First-principles data

Q: What does r2SCAN meta-GGA give for a neutral Mg-on-Sn antisite in MgZr2Sn (I4/mmm) (36-atom cell)?
A: The electronic density of states near the Fermi level (within about 0.4 eV) is 0.695 states/eV per atom.

Q: What does HISS give for sulfur on the oxygen site (4-fold site) in PbO2 (lead dioxide) (Pnma) (6.25% S) (remark: doubtful: the average over energy may be far from the value at the Fermi level itself, and can even change the other way)?
A: The electronic density of states near the Fermi level (within about 0.4 eV) is 0.024 states/eV per atom.

Q: What does AM05 give for a neutral missing platinum atom (site 3 of 4) in Pt4CuAl7 intermetallic (R3m) (48-atom cell)?
A: The electronic density of states near the Fermi level (within about 0.4 eV) is 0.382 states/eV per atom.

Q: What does DFT (PBEsol) give for Zn substituting for Al (8-fold site) in LaPt4Al3 (R-3m) (1 in 21)?
A: The electronic density of states near the Fermi level (within about 0.4 eV) is 0.314 states/eV per atom.

Task: estimate the LAK result for Cd substituting for Ti in AlB2-type TiB2 (P6/mmm) (1 in 8).
Answer: electronic density of states near the Fermi level (within about 0.4 eV) 0.167 states/eV per atom

Q: What does r2SCAN meta-GGA give for tantalum on the ytterbium site in YbHg2 intermetallic (P6/mmm) (1 in 12) (remark: doubtful: the average over energy may be far from the value at the Fermi level itself, and can even change the other way)?
A: The electronic density of states near the Fermi level (within about 0.4 eV) is 3.556 states/eV per atom.

Q: What does r2SCAN+SOC give for TaMoCuAl8 intermetallic (Cm) (remark: doubtful: the average over energy may be far from the value at the Fermi level itself, and can even change the other way)?
A: The electronic density of states near the Fermi level (within about 0.4 eV) is 0.226 states/eV per atom.

Q: What does HISS give for ZrNbCu2Si4 (zirconium niobium copper silicide) (P4mm)?
A: The electronic density of states near the Fermi level (within about 0.4 eV) is 0.152 states/eV per atom.

Q: What does HSE06 hybrid DFT give for In substituting for Ge (site 1 of 4) in Ni6PtGe4 (P3m1) (1 in 12)?
A: The electronic density of states near the Fermi level (within about 0.4 eV) is 0.325 states/eV per atom.

Q: What does DFT (PBEsol) give for vanadium on the titanium site (site 1 of 3) in HfTi3C2N2 (P4mm) (1 in 12)?
A: The electronic density of states near the Fermi level (within about 0.4 eV) is 0.317 states/eV per atom, the spin polarization around the Fermi energy is 3.93 %, the total spin magnetic moment of the cell is 0.613 Bohr magnetons and the highest spin magnetic moment among all atomic sites is 0.676 Bohr magnetons.

Q: What does r2SCAN-L give for Y2Ir4GeSi3 (P-4m2)?
A: The electronic density of states near the Fermi level (within about 0.4 eV) is 0.459 states/eV per atom.

Task: estimate the DFT (PBEsol) result for Mn substituting for Ti (site 2 of 3) in Ti3VO6 (Pm) (1 in 9).
Answer: electronic density of states near the Fermi level (within about 0.4 eV) 0.439 states/eV per atom, spin polarization around the Fermi energy -0.87 %, total spin magnetic moment of the cell 5.879 Bohr magnetons and highest spin magnetic moment among all atomic sites 3.693 Bohr magnetons

Task: estimate the rev-vdW-DF2 result for germanium on the silicon site (site 7 of 8) in RuCoNi6Si8 (ruthenium cobalt nickel silicide) (Pm) (1 in 16).
Answer: electronic density of states near the Fermi level (within about 0.4 eV) 0.302 states/eV per atom

Q: What does AM05 give for cobalt on the ruthenium site in RuCuAl4 intermetallic (I4/mmm) (1 in 4)?
A: The electronic density of states near the Fermi level (within about 0.4 eV) is 0.474 states/eV per atom.

Task: estimate the r2SCAN meta-GGA result for Zr2WCrMo2 intermetallic (C2/m).
Answer: electronic density of states near the Fermi level (within about 0.4 eV) 0.601 states/eV per atom and alloy formation enthalpy from the R-3m parent compounds Zr2WMo3 and Zr2WCr3 9.177 meV per atom

Q: What does HSE06 hybrid DFT give for a neutral missing nickel atom (6-fold site) in CuCo3Ni2S8 (copper cobalt nickel sulfide) (R3m) (28-atom cell)?
A: The electronic density of states near the Fermi level (within about 0.4 eV) is 0.350 states/eV per atom.

Q: What does PBEsol+SOC give for ordered AmAs0.5P0.5 (P4/mmm)?
A: The electronic density of states near the Fermi level (within about 0.4 eV) is 1.830 states/eV per atom, the highest spin magnetic moment among all atomic sites is 5.670 Bohr magnetons and the max. abs. orbital moment on a single atom is 1.181 Bohr magnetons.

Task: estimate the HISS result for a neutral missing silver atom (site 1 of 2) in Y4Ag3Ga intermetallic (R-3m) (32-atom cell).
Answer: electronic density of states near the Fermi level (within about 0.4 eV) 0.561 states/eV per atom

Task: estimate the DFT (PBEsol) result for Fe substituting for Ni (4-fold site) in Ca2CoNi3As4 (C222) (1 in 9).
Answer: electronic density of states near the Fermi level (within about 0.4 eV) 0.593 states/eV per atom, spin polarization around the Fermi energy -3.04 %, total spin magnetic moment of the cell 3.913 Bohr magnetons and highest spin magnetic moment among all atomic sites 1.275 Bohr magnetons

Q: What does optPBE-vdW give for Ba4Ir2CuAu (Pm)?
A: The electronic density of states near the Fermi level (within about 0.4 eV) is 0.703 states/eV per atom.

Task: estimate the r2SCAN+D3(BJ)-ATM result for LaIr2Al3 (Cmcm).
Answer: electronic density of states near the Fermi level (within about 0.4 eV) 0.434 states/eV per atom

Q: What does r2SCAN+SOC give for rock-salt zirconium carbide?
A: The electronic density of states near the Fermi level (within about 0.4 eV) is 0.135 states/eV per atom.

Q: What does MS-PBEl give for Zr4PN2 (Cmcm)?
A: The electronic density of states near the Fermi level (within about 0.4 eV) is 0.443 states/eV per atom.

Q: What does TASK give for a neutral missing boron atom in IrB (iridium monoboride) (P63/mmc) (32-atom cell)?
A: The electronic density of states near the Fermi level (within about 0.4 eV) is 0.254 states/eV per atom.